Computed values

Q: What does DD-r2SCAN + one-dimensional multiphonon theory with HSE06 coupling give for a N-site vacancy complexed with a Si-site vacancy in β-Si$_3$N$_4$ (P6$_3$/m, hexagonal) (on the N site with 3 Si neighbours at a mean 1.73 Å, net spin 0 μB at charge -1 and 1 μB at charge -2, in a metastable form at charge -1) (remark: a lower electronic state was found; one charge is never the lowest (negative U); near or past the s-wave limit, so it only shows fast capture; such values missed their lab check badly, and real capture can be far faster)?
A: The σ$_p$(T = 300 K) for direct multiphonon capture of a hole at a defect of charge -2 is 3.6e-14 cm².

Q: What does ωB97M-V//ωB97X-D3(BJ) give for gaseous NiCp(OH) (name: (cyclopentadienyl)(hydroxo)nickel) (remark: spin-contaminated)?
A: The ΔE for cation relaxation from the neutral equilibrium structure is -0.25 eV.

Task: estimate the DFT (r2SCAN) result for missing O atom near the interface of amorphous HfO$_2$ with amorphous SiO$_2$ (0.3 Å into the amorphous HfO2 from interface 1) (remark: one site in one model; a lower structure may be missing; the same calculation in HSE06 missed its lab check).
Answer: Fermi level above the amorphous HfO$_2$ VBM at which charge states +2 and 0 have equal formation energy 2.38 eV

Q: What does CCSD(T)//ωB97X-D3(BJ) give for dissociative electron ionisation of isolated Hf(NH$_2$)$_3$ (products: Hf(NH$_2$)$_2$, NH$_2$⁺, 2 e⁻) (remark: not checked against measurements; the spin-orbit correction may lower a closed shell slightly too much)?
A: The thermodynamic threshold (T = 0 K) is 15.31 eV.

Q: What does harmonic transition-state theory on RPBE//rev-vdW-DF2 give for the reaction CHOH* → CH* + OH* on Si-terminated IrSi(011) (axes b < a < c)?
A: The log10 of the forward rate constant in s⁻¹ at 200 °C is 11.6, the log10 of the forward rate constant in s⁻¹ at 300 °C is 11.7, the log10 of the forward rate constant in s⁻¹ at 400 °C is 11.9 and the log10 of the reverse reaction rate per site in s⁻¹ at unit coverages and 300 °C is 4.5.

Task: estimate the optB88-vdW//rev-vdW-DF2 result for HCHO adsorbed on the Si-terminated (10$\bar{1}$1) surface of hexagonal MoSi$_2$ (remark: the same calculation in rev-vdW-DF2 missed its lab check).
Answer: chemisorption or physisorption energy (negative if bound) -1.90 eV and reaction energy to form it from the gases CH$_4$, H$_2$O and H$_2$ 0.37 eV

Task: estimate the LAK + Boltzmann transport with a constant mean free path result for SrHgSn (P63mc) (r2SCAN structure) (remark: the same calculation in r2SCAN missed its lab check; its Fermi surface is small, so slight doping could change this greatly).
Answer: ordinary low-field Hall coefficient R$_H$ for B ∥ a at 295 K (negative for electrons) -18.4 ×10⁻¹⁰ m³/C, ordinary Hall coefficient R$_0$ in the low-field limit (T = 295 K, H ∥ c, negative for electrons) -180 ×10⁻¹⁰ m³/C and direction-averaged ordinary low-field Hall coefficient R$_H$ at 295 K (negative for electrons) -72.3 ×10⁻¹⁰ m³/C

Q: What does ωB97M-V//ωB97X-D3(BJ) give for gaseous CF3CH2CHF2 (name: 1,1,1,3,3-pentafluoropropane) (remark: the ion is at best metastable)?
A: The ΔE for cation relaxation from the neutral equilibrium structure is -0.86 eV.

Task: estimate the HSE06 on r2SCAN geometries result for an O atom (bonded to 1 In and 2 Ga; to 2 Ga and 1 Zn without the defect; 3.61 Å from the defect) at an O vacancy holding two H (charge +2; as one H on metal and a hydroxyl; the missing O was bonded to 1 In, 1 Ga and 2 Zn; nearest metals Ga at 1.9 Å, Zn at 2.1 Å, Zn at 2.5 Å, In at 2.6 Å and Ga at 3.5 Å) in amorphous InGaZnO4 (cooled at 3 K/ps) (remark: such values missed their lab check; a learned potential made the glass; includes a lasting rearrangement of the glass).
Answer: ¹⁷O quadrupole coupling constant (C_Q) -1.00 MHz

Task: estimate the hybrid DFT (HSE06) result for an interstitial H atom in B-Ta$_2$O$_5$ (remark: a lower state may be missing; a charge may not be stable; not checked against measurements).
Answer: 300 K emission peak width (FWHM) for capture of a VBM hole by the 0 charge state 0.63 eV

Task: estimate the rev-vdW-DF2 result for the reaction Ru(EtCp)* → Ru* + (EtCp)* on Ru(10-11) (remark: this method missed its lab check; an earlier saddle may be higher; only an estimate, as no saddle converged).
Answer: energy barrier for the surface reaction from the adsorbed initial state 1.19 eV

Q: What does rev-vdW-DF2//r2SCAN+rVV10 give for the reaction pyrrole → NC4H4* + H* (by N-H scission, opening one of the surface's Si-O bonds) on a-SiO$_2$ with an OH site density of 4.1 sites/nm² (1.45 nm² cell) (remark: r2SCAN+rVV10 missed its lab check on barriers; one patch of a glass that a learned potential made; the adsorbed and transition states count from slightly different forms of the surface; the slab has a lower form)?
A: The activation energy from the adsorbed state is 2.14 eV.

Task: estimate the PBEsol on r2SCAN+rVV10 geometries result for a rutile TiO$_2$/SiO$_2$ (001) superlattice (1 and 3 cation planes in turn, stress-free, space group Cmmm, the ideal rutile cell's axes a ≤ b) (remark: not checked against measurements).
Answer: average Born effective charge of Ti along the a axis 5.17 e, average Z*$_{bb}$(Ti) 5.17 e, avg. Ti Born effective charge (BEC, cc component) 6.06 e, average Born effective charge of Si along the a axis 4.08 e, average Z*$_{bb}$(Si) 4.08 e and avg. Si Born effective charge (BEC, cc component) 4.45 e

Q: What does LDA on rescaled PBEsol geometries give for the step running along the [1$\bar{1}$2] direction on the (110) facet of Cu (Fm$\bar{3}$m, cubic) (unreconstructed, one layer high, from the vicinal (7 5 -1) surface with terraces 6.2 Å wide) (remark: rough, as it depends on the slab's thickness; such dipoles came out smaller than the few measured ones)?
A: The step-induced dipole moment μ per edge repeat (μ > 0 lowers the work function) is 0.024 D.

Q: What does CCSD(T)//PBE0-D3(BJ) give for the gas-phase reaction GaCl2(OMe) → GaCl2 + OMe (remark: not checked against measurements)?
A: The bond strength as the dissociation enthalpy at T = 298 K is 368.9 kJ/mol.

Q: What does r2SCAN on r2SCAN+rVV10 geometries give for a surface O atom (bonded to 4 In; 2.2 Å below the surface's top heavy atom; one of 3 alike) of fluorinated (111) face of bixbyite-structured In$_2$O$_3$ carrying 3.4 bridging fluorine atoms per square nanometer?
A: The ground-state QTAIM charge of O is -1.27 e and the Bader charge of O with the core hole (hole charge included) is -0.81 e.